Simulation summary

Calculations on rhombohedral SrHfB2O6 [R-3] with DD-r2SCANH with spin-orbit coupling yield a DD-r²SCANH direct–fundamental gap difference E_g,dir − E_g of 0.11 eV.